bismuth sesquioxide (P6_3mc) was studied in HSE06, where its theoretical VBM–CBM gap equals 2.44 eV. Experiment gives Bi2O3 (α, monoclinic, P21/c) a band gap of 2.8 eV.

Within r²SCAN+rVV10, Cl6Cu2Pb (P2_1) is found to have a theoretical VBM–CBM gap of 1.02 eV.

Within r2SCAN, CuLuS2 (P2_1/c) is found to have a theoretical VBM–CBM gap of 1.66 eV.

MnPTi (Pnma) was studied in r2SCAN, where its theoretical VBM–CBM gap equals 0.00 eV.

Within r²SCAN+rVV10, KLaTe4 (P4/nbm) is found to have a theoretical VBM–CBM gap of 0.69 eV.

Au2InGa3 (Pn-3m) was studied in r2SCAN, where its theoretical VBM–CBM gap equals 0.00 eV.

AuCs2IO2 (P2_1/m) was studied in HSE06, where its theoretical VBM–CBM gap equals 3.44 eV.

BLi4N5 (P4/mmm) was studied in HSE06, where its theoretical VBM–CBM gap equals 4.48 eV.

Within HSE06, LiS2Sc (R-3m) is found to have a theoretical VBM–CBM gap of 2.50 eV.

Al2As2Cs2O9 (P-1) was studied in DD-r²SCANH with spin-orbit coupling, where its theoretical VBM–CBM gap equals 8.40 eV.

Within r2SCAN, MnYZn (P6_3/mmc) is found to have a theoretical VBM–CBM gap of 0.00 eV.

Within r2SCAN, BiNi9Ta2 (I4/mmm) is found to have a theoretical VBM–CBM gap of 0.00 eV.